DFT results

Compound	Space group	measured	Method	Remark	Poisson's ratio ν_H in the Hill approximation	Polycrystalline P-wave velocity [km/s]	Transverse acoustic velocity v_T in polycrystalline form [km/s]	Debye temperature from elastic wave velocities [K]
cubic Ba₂YAsO₆	Fm3̄m	-	SOGGA	-	0.255	6.456	3.701	514.0
NaCl-type AgI	-	AgI (phase not stated): longitudinal speed of sound 2.29 km/s (298 K), transverse speed of sound 0.88 km/s (298 K), Debye temperature 134 K; AgI (wurtzite, P63mc): Poisson's ratio 0.413 (298 K, Hill average of measured single-crystal constants, ultrasonic pulse)	r²SCAN	-	0.362	2.843	1.321	144.7
cubic ScTiCo₄	F4̄3m	-	GGA-PBEsol	-	0.295	6.699	3.612	521.0
cubic Sr₂ScNbO₆	Fm3̄m	-	BEEF-vdW	-	0.244	7.316	4.256	587.9
Y3GaN	Pm-3m	-	HSE	-	0.193	5.926	3.656	433.9
TiPtCu4	F-43m	-	GGA-PBEsol	-	0.323	5.194	2.659	382.2
cubic Ba₂GaSbO₆	Fm3̄m	-	r²SCAN	-	0.258	6.315	3.606	506.0
cubic SrLaFe₂O₆	Fm3̄m	-	GGA-PBEsol	-	0.268	6.927	3.901	582.2
orthorhombic NbWSbP	Imm2	-	GGA-PBEsol	-	0.315	5.270	2.740	351.6
cubic TiV₄W	F4̄3m	-	GGA-PBEsol	-	0.400	5.550	2.262	316.4
cubic Ni₂SnO₄	Fd3̄m	-	rigid-ion Morse (force field)	not the ground state	0.358	6.046	2.845	424.5
monoclinic MoCu₂Al	P2/m	-	GGA-PBEsol	-	0.381	5.419	2.377	336.5
cubic Sc₃AlO	Pm3̄m	-	LDA	-	0.235	7.687	4.525	595.3
orthorhombic Mg₂In	Immm	-	GGA-PBEsol	-	0.321	4.071	2.089	247.3
Zr3As	Pm-3n	-	LDA	-	0.355	4.805	2.276	284.9
cubic Ca₆ZrO₈	Fm3̄m	-	GGA-PBEsol	-	0.225	7.524	4.481	609.5
cubic Au	Fm3̄m	Poisson's ratio 0.42 (hard drawn), longitudinal speed of sound 3240 m/s (293 K, hard-drawn), transverse speed of sound 1200 m/s (293 K, hard drawn), Debye temperature 170 K (approximate)	GGA-PBEsol	-	0.433	3.290	1.128	148.5
cubic Zr₃SiC	Pm3̄m	-	GGA-PBEsol	-	0.399	5.704	2.338	303.9
Cs2AuCl	Fm-3m	-	GGA-PBEsol	-	0.251	2.202	1.270	128.3
cubic LiVOsPb	F4̄3m	-	GGA-PBEsol	-	0.418	4.010	1.505	204.9
cubic LiNbOsSi	F4̄3m	-	N12	-	0.290	6.051	3.288	459.1
cubic LiTiPtAl	F4̄3m	-	GGA-PBEsol	-	0.247	5.704	3.305	452.6
CsRbSe	F-43m	-	LDA	-	0.364	2.678	1.237	119.2
orthorhombic Ti₂RuAl	Immm	-	GGA-PBEsol	-	0.298	6.418	3.442	464.9
cubic MgS	F4̄3m	-	GGA-PBEsol	-	0.359	6.313	2.964	351.7
cubic Hf₃TiCN₃	Pm3̄m	-	GGA-PBEsol	-	0.225	6.633	3.952	582.3
cubic K₂ScRuO₆	Fm3̄m	-	r²SCAN	-	0.247	7.899	4.580	649.6
cubic Cs₂SrHgCl₆	Fm3̄m	-	GGA-PBEsol	-	0.358	3.169	1.491	157.0
cubic Ba₂ScVO₆	Fm3̄m	-	GGA-PBEsol	-	0.245	7.023	4.080	576.1
orthorhombic Pt₂CuIn	Cmmm	-	r²SCAN	-	0.351	4.196	2.011	269.9
Ag2CuIn	Imm2	-	GGA-PBEsol	-	0.403	3.797	1.534	203.5
cubic ZrFeIrIn	F4̄3m	-	HSE	-	0.249	5.447	3.148	411.5